With r²SCAN, we obtain for a Ga atom (bonded to 3 O and 1 H; to 4 O without the defect; 1.84 Å from the defect) at an O vacancy holding one H (charge -1; as H on metal; the missing O was bonded to 2 Ga and 1 Zn; nearest metals Ga at 1.8 Å, Ga at 1.9 Å, Zn at 2.4 Å, Zn at 3.1 Å and Zn at 3.3 Å) in amorphous InGaZnO4 of low density (5.24 g/cm³) (remark: not checked against measurements; a learned potential made the glass; metals trap two of the electrons, and in HSE06 such forms are almost never as stable as charge +1; without the cell's charged background, about 0.2 eV higher per unit of positive charge; with the core hole its sign may differ) an initial-state ΔBE(Ga 1s) vs. the Ga mean in the defect-free film of 0.86 eV and a defect-induced initial-state shift in the Ga 1s binding energy of the same atom of 0.93 eV.